| Formula | Case | Functional | Remark | ⁶⁷Zn NQCC (C_Q) [MHz] |
|---|---|---|---|---|
| InGaZnO4 in the amorphous phase | Zn atom (bonded to 4 O; 3.46 Å from the defect) at an O vacancy (charge +2; the missing O was bonded to 2 In and 2 Zn; nearest metals Zn at 2.2 Å, In at 2.4 Å, In at 2.4 Å, Ga at 3.0 Å and Zn at 3.5 Å) | HSE06 on r2SCAN geometries | such values missed their lab check; a learned potential made the glass; includes a lasting rearrangement of the glass | 33.6 |